First-principles data

Q: What does r2SCAN+D3(BJ)-ATM give for Rb5CsOTe2 (space group Cm, #8)?
A: The effective mass of electrons is 0.32 mₑ.

Q: What does mTASK give for SnIrTa (space group F-43m, #216)?
A: The effective mass of electrons is 0.29 mₑ.

Task: estimate the r²SCAN result for HgAl2SeTe3 (space group P1) (remark: doubtful).
Answer: effective mass of electrons 0.21 mₑ

Task: estimate the mBEEF result for CrSrO4 (space group I4_1/amd, #141).
Answer: effective mass of electrons 1.59 mₑ

Task: estimate the PBEsol result for Cd2MgAsClI2 (space group Pm, #6).
Answer: effective mass of electrons 0.20 mₑ

Q: What does WC give for Ba4Te3O (space group Pm-3m, #221)?
A: The effective mass of electrons is 0.38 mₑ.

Q: What does r2SCAN+D3(BJ)-ATM give for YNa2SbTe4 (space group P2/m, #10) (remark: doubtful)?
A: The effective mass of electrons is 0.21 mₑ.

Q: What does AM05 give for TaMg2N3 (space group C2/m, #12)?
A: The effective mass of electrons is 0.38 mₑ.